We ran DFT-PBEsol on W at a Σ17(530)[001] STGB of bcc Mo (one solute atom per 0.87 nm²) (remark: the same calculation in r2SCAN missed its lab check) and found that its lowest segregation energy, referenced to a substitutional site in bulk Mo (negative values favour segregation) is 0.03 eV.